{"formula": "adsorbed H atom on the Mo(110) surface", "case": "most favorable site of the most weakly adsorbed atom at a surface coverage of 10.7 H atoms per nm² (6 per supercell), the rest left on the surface", "xc": "rev-vdW-DF2", "vibrational frequency of H in the fixed host (lowest of three modes) [cm⁻¹]": 774, "vibrational frequency of H in the fixed host (middle of three modes) [cm⁻¹]": 823, "vibrational frequency of H in the fixed host (highest of three modes) [cm⁻¹]": 1187}
{"formula": "atomic H on the Ir(111) surface", "case": "the most weakly bound atom of an adsorbed layer of 15.5 H atoms/nm² (9 per cell), with the others left on the surface, most stable site", "xc": "rev-vdW-DF2", "vibrational frequency of H in the fixed host (lowest of three modes) [cm⁻¹]": 459, "vibrational frequency of H in the fixed host (middle of three modes) [cm⁻¹]": 563, "vibrational frequency of H in the fixed host (highest of three modes) [cm⁻¹]": 2126}
{"formula": "adsorbed H atom on the Ru(0001) surface", "case": "most favorable site of the most weakly adsorbed atom at a surface coverage of 10.5 H atoms per nm² (6 per supercell), the rest left on the surface", "xc": "rev-vdW-DF2", "remark": "metastable, as a structure with another adatom moved lies lower", "vibrational frequency of H in the fixed host (lowest of three modes) [cm⁻¹]": 687, "vibrational frequency of H in the fixed host (middle of three modes) [cm⁻¹]": 846, "vibrational frequency of H in the fixed host (highest of three modes) [cm⁻¹]": 1143}
{"formula": "subsurface interstitial H under the Al-terminated γ-TiAl(110) surface", "case": "indices of the four-atom cell, 1.5 H atoms/nm², most stable site up to 2.15 Å deep", "xc": "rev-vdW-DF2", "vibrational frequency of H in the fixed host (lowest of three modes) [cm⁻¹]": 308, "vibrational frequency of H in the fixed host (middle of three modes) [cm⁻¹]": 1025, "vibrational frequency of H in the fixed host (highest of three modes) [cm⁻¹]": 1085}
{"formula": "transition state for H penetration into the Si-terminated NiSi2(111) surface", "case": "the most weakly bound atom of an adsorbed layer of 9.8 H atoms/nm² (5 per cell), with the others left on the surface, between its most stable site up to 2.58 Å deep and that 2.58 to 5.16 Å deep", "xc": "rev-vdW-DF2", "vibrational frequency of H in the fixed host (lower of two modes across the path) [cm⁻¹]": 1265, "vibrational frequency of H in the fixed host (higher of two modes across the path) [cm⁻¹]": 1397}